organosilicate glass (SiCOH) with one methyl group to three Si (modelled as Si30C10O55H30), reaction Si-CH3 + HF → Si-F + CH4 of one molecule with one Si-CH3 bond, lowest found in a search over such bonds; r²SCAN+rVV10 (remark: barely checked against measurements; the glass is a bond-switching model; probably about 0.2 eV too low, to judge by coupled cluster on molecules); energy of the transition state with respect to the separated reactants (free molecule and glass): 1.22 eV
bare TiN(100), reaction Mo(MeCp)(CO)2(NO) → O* + C8H7MoNO2* (Mo(MeCp)(CO)2(NO) = dicarbonyl(methylcyclopentadienyl)(nitrosyl)molybdenum) at a full inhibitor layer of butanethiol (bound by BuSH → C4H9S* + ½ H2; 5.6 per nm²), less one molecule per cell,, 1.78 nm² cell; optB88-vdW//r²SCAN+rVV10 (remark: not checked against measurements; an unconfirmed saddle; the reference layer relaxed to a lower form); transition-state energy relative to the separated reactants: 1.26 eV; activation energy from the adsorbed state: 2.01 eV; shift of the transition-state energy by the inhibitor, inhibited less uninhibited surface, each at its best site: 3.38 eV